Q: What does r²SCAN+rVV10 give for the reaction O-SiH3* + H2O + H2O → O-SiH2(OH)* + H2 + H2O (co-reactant's ligand exchange; following O-H* + SiH3(NiPr2) → O-SiH3* + HNiPr2; the grafted Si is bonded to one O of the surface) on hydroxylated (101) surface of α-cristobalite SiO2, 4.9 OH nm⁻², all single silanols (in-plane supercell area 1.63 nm²)?
A: The q_Bader of the reacting Si atom at the TS is 3.07 e.